Computed values

Formula  Space group  Case  Theory  Result
BiAsTa2O4S4  -  2D sheet  PBEsol  avg. NN distance rNN 2.108 Å; thickness between the outermost atoms 2.679 Å; a 6.694 Å; cell length b 12.87 Å; average distance from the As site to its 3 nearest neighbors 2.302 Å
PbSi7C8  P3m1  on the lattice of GeSi7C8  r2SCAN  avg. NN distance rNN 1.856 Å; average distance from the Pb site to its 4 nearest neighbors 2.116 Å
cubic perovskite SrTiO3  -  -4.5% biaxial strain in the (001) plane, other dimensions held  PBE  avg. NN distance rNN 2.056 Å; shortest Ti nearest-neighbour distance 1.882 Å; maximum first-shell Ti–neighbour separation r_max 1.971 Å
Mg2TiHfO6 (magnesium titanium hafnium oxide)  R3  on the lattice of Mg2TiGeO6  PBEsol  avg. NN distance rNN 1.927 Å; average distance from the Hf site to its 6 nearest neighbors 2.053 Å
CuBiNF  R3m  on the lattice of CuBiNH  rev-vdW-DF2  avg. NN distance rNN 2.229 Å; average distance from the F site to its 3 nearest neighbors 2.160 Å
B2 CoAl  -  on the lattice of CoGa  PBEsol  avg. NN distance rNN 2.459 Å; average distance from the Al site to its 8 nearest neighbors 2.459 Å
Ba2TiSnO6 (barium titanium tin oxide)  P4/mmm  +2% uniaxial strain along [001], other dimensions held  r2SCAN  avg. NN distance rNN 2.188 Å; shortest O nearest-neighbour distance 1.979 Å; maximum first-shell O–neighbour separation r_max 2.082 Å
ZnCdAl  P4mm  -3% uniaxial strain along [110], other dimensions held  PBEsol  avg. NN distance rNN 2.652 Å; shortest Zn nearest-neighbour distance 2.658 Å
CdPtF6 (cadmium platinum fluoride)  R-3  on the lattice of ZnPtF6  PBE  avg. NN distance rNN 1.990 Å; average distance from the Cd site to its 6 nearest neighbors 2.240 Å
NbSTe  P-3m1  on the lattice of MoSTe  PBE+D3(BJ)  avg. NN distance rNN 2.625 Å; average distance from the Nb site to its 6 nearest neighbors 2.626 Å
Rb2KAsF6  Fm-3m  +0.75% shear strain between [001] and [110]  r2SCAN  avg. NN distance rNN 2.322 Å; shortest F nearest-neighbour distance 2.047 Å; maximum first-shell F–neighbour separation r_max 2.047 Å
InAlPAs  Pmm2  -4.5% biaxial strain in the (001) plane, other dimensions held  PBEsol  avg. NN distance rNN 2.376 Å; shortest P nearest-neighbour distance 2.324 Å; maximum first-shell P–neighbour separation r_max 2.470 Å
PbSe (lead selenide)  -  2D sheet, +1% uniaxial strain in its plane, at right angles to a shortest lattice vector, other dimensions held  PBEsol  avg. NN distance rNN 2.790 Å; thickness between the outermost atoms 2.849 Å; shortest Se nearest-neighbour distance 2.790 Å; maximum first-shell Se–neighbour separation r_max 3.074 Å
Heusler LuCu2In  Fm-3m  +0.75% shear strain between [110] and [001]  PBEsol  avg. NN distance rNN 2.779 Å; shortest In nearest-neighbour distance 2.776 Å; maximum first-shell In–neighbour separation r_max 2.806 Å
InSe (indium selenide)  Pnnm  on the lattice of InS  PBEsol  avg. NN distance rNN 2.592 Å; average distance from the Se site to its 3 nearest neighbors 2.655 Å
Mn2NiAuAs2 (manganese nickel gold arsenide)  R3m  on the lattice of Mn2NiAuSb2  PBE  avg. NN distance rNN 2.570 Å; avg. 1NN shell distance (As site) 2.825 Å
Cd5SeTe4  R3m  -3.6% biaxial strain in the (0001) plane, other dimensions held  PBEsol  avg. NN distance rNN 2.694 Å; shortest Cd nearest-neighbour distance 2.588 Å; maximum first-shell Cd–neighbour separation r_max 2.760 Å
NbP (niobium phosphide)  P-6m2  on the lattice of MoP  PBEsol  avg. NN distance rNN 2.439 Å; average distance from the Nb site to its 6 nearest neighbors 2.439 Å
Ni3Sb2PBr  C2  +2.25% uniaxial strain along [100], other dimensions held  PBEsol  avg. NN distance rNN 2.328 Å; shortest Br nearest-neighbour distance 2.349 Å; maximum first-shell Br–neighbour separation r_max 2.418 Å
GeFe2O4  Fd-3m  +2.4% biaxial strain in the (110) plane, other dimensions held  PBEsol  avg. NN distance rNN 1.900 Å; shortest Ge nearest-neighbour distance 1.809 Å; maximum first-shell Ge–neighbour separation r_max 1.810 Å
Ba2PbSnO6  P4/mmm  +3% biaxial strain in the (001) plane, other dimensions held  PBE  avg. NN distance rNN 2.323 Å; shortest Sn nearest-neighbour distance 2.053 Å; maximum first-shell Sn–neighbour separation r_max 2.201 Å
Ni2GaAs (nickel gallium arsenide)  Pmn2_1  +2% uniaxial strain along [010], other dimensions held  PBE  avg. NN distance rNN 2.383 Å; shortest Ni nearest-neighbour distance 2.342 Å; maximum first-shell Ni–neighbour separation r_max 3.018 Å
6H-ZnSe  P6_3mc  +3% uniaxial strain along [1-100], other dimensions held  PBEsol  avg. NN distance rNN 2.455 Å; shortest Se nearest-neighbour distance 2.453 Å; maximum first-shell Se–neighbour separation r_max 2.476 Å
Hf2ZrNb2N5  R3m  +3.6% uniaxial strain along [11-20], other dimensions held  PBEsol  avg. NN distance rNN 2.213 Å; shortest Nb nearest-neighbour distance 2.202 Å; maximum first-shell Nb–neighbour separation r_max 2.287 Å